Computed values

At the rev-vdW-DF2 level, the band of the O-H stretch of OH bonded to Si (2 modes per cell) at the reacting site before the step O-H* + Si(nPr)(OMe)3 → O-Si(OMe)3* + C3H8 on amorphous SiO2 with a surface OH density of 4.1 nm⁻² (1.5 nm² cell) (remark: not checked against measurements; one small patch, and a learned potential made the glass) shows an infrared intensity (per cell, field normal to the surface) of 60 km/mol.

At the GGA-PBEsol level, the band of the rock of NH2 bonded to Si (4 modes per cell) on Si(100)-(2×1):H,NH2 (one of each per dimer, NH2 at the same end of every dimer in a row) (1.2 nm² cell) (remark: not checked against measurements) shows an infrared intensity (per cell, field normal to the surface) of 0.0 km/mol.

At the GGA-PBEsol level, the band of the bend of NH bonded to two Si (the highest in wavenumber of 4 such; one mode per cell) at the reacting site after the step N-H* + SiCl4 → N-SiCl3* + HCl on β-Si3N4(0001) with 6.0 NH2 and 6.0 NH per nm² (1.5 nm² cell) (remark: not checked against measurements; the product may have lower forms) shows an infrared intensity (per cell, field normal to the surface) of 120 km/mol.

According to GGA-PBEsol, the band of the antisymmetric C-H stretch of CH3 bonded to Al (2 modes per cell) at the reacting site after the step O-H* + O-AlMe2* → (O)2AlMe* + CH4 (earlier: AlMe3 monomer binds at O-H and loses Me as CH4) on amorphous InGaZnO4 with 6.9 OH per nm² (1.2 nm² cell) (remark: not checked against measurements; one small patch, and a learned potential made the glass; another conformer than in r2SCAN+rVV10; the product may have lower forms) has an infrared intensity (per cell, field normal to the surface) of 1.0 km/mol.

According to GGA-PBEsol, the band of the bend of CH bonded to two C and Ru (mixed with the C-C stretch of CH bonded to two C and Ru; the highest in wavenumber of 6 such; 2 modes per cell) at the reacting site after the step O-H* + RuCp2 → O-Ru(C5H5)* + CpH on HfO2(-111) (monoclinic, hydroxylated, terminal OH 2.3/nm², bridging OH 2.3/nm²) (1.3 nm² cell) (remark: not checked against measurements; the product may have lower forms) has an infrared intensity (per cell, field normal to the surface) of 0.3 km/mol.

According to r²SCAN+rVV10, the band of the rock of CH2 bonded to C and Zn (mixed with the rock of CH3 bonded to C; one mode per cell) at the reacting site before the step ZnEt* → Zn* + Et* (earlier: ZnEt2 dissociates at its bond to Et) on bare (111)-oriented Ir (1.0 nm² cell) (remark: not checked against measurements; noisy force constants) has an infrared intensity (per cell, field normal to the surface) of 0.3 km/mol.